DFT (PBE) run on AuGaSe2 (C2/m) finished: formation enthalpy = -0.17 eV/atom
DFT (PBEsol) run on GaAlP2 (Pmc21), +1.2% uniaxial strain along [001] finished: lowest optical-branch frequency at the BZ center (negative for an imaginary mode) = 74.93 cm-1, orientationally averaged electronic relative permittivity ε_r,∞ = 9.446, direction-averaged n(0) = 3.074